DFT results

monoclinic CaZrCl6 [C2/m] was studied in r²SCAN+rVV10, where its layer spacing in the crystal equals 5.42 Å and its shortest contact between layers equals 3.69 Å.

Within r²SCAN+rVV10, monoclinic yttrium thiophosphate (YPS4) [P2_1/c] is found to have a layer spacing in the crystal of 6.93 Å and a shortest contact between layers of 3.59 Å.

monoclinic PuSn2F8 [C2/m] was studied in r²SCAN+rVV10, where its layer spacing in the crystal equals 6.45 Å and its shortest contact between layers equals 2.61 Å.

orthorhombic Cs2LiGaP2 [Ibam] was studied in r²SCAN+rVV10 (remark: The free layer's ionisation energy lies outside the usual range, so it may be wrong), where its layer spacing in the crystal equals 8.17 Å and its shortest contact between layers equals 4.01 Å.

Within r²SCAN+rVV10, orthorhombic holmium tritelluride (HoTe3) [Cmcm] is found to have a layer spacing in the crystal of 12.78 Å and a shortest contact between layers of 4.31 Å.

monoclinic Tm(OH)2Cl [P2_1/m] was studied in r²SCAN+rVV10, where its layer spacing in the crystal equals 6.28 Å and its shortest contact between layers equals 2.46 Å.

Within r²SCAN+U+rVV10, trigonal Ti3SBr4Cl3 [P3] is found to have a layer spacing in the crystal of 6.04 Å and a shortest contact between layers of 3.74 Å.

monoclinic CdNpCl6 [C2/m] was studied in r²SCAN+rVV10, where its layer spacing in the crystal equals 5.49 Å and its shortest contact between layers equals 3.69 Å.